DFT results

rhombohedral cesium sodium arsenide Cs<sub>3</sub>Na<sub>3</sub>As<sub>2</sub> (space group R-3m)
functional: HSE06 hybrid DFT
calculated widest gap near the Fermi level: 0.780 eV
calculated gap between filled and empty levels: 0.780 eV

pyrochlore Ca<sub>2</sub>Nb<sub>2</sub>O<sub>7</sub>, Te<sub>Nb</sub> defect, site fraction 1/8
functional: PBE0
calculated widest gap near the Fermi level: 1.248 eV
calculated gap between filled and empty levels: 1.238 eV
net spin moment of the cell: 1 μB
largest spin moment on one atom: 0.174 μB
measured: undoped Ca2Nb2O7 (phase not stated): band gap = 4.3 eV (powder)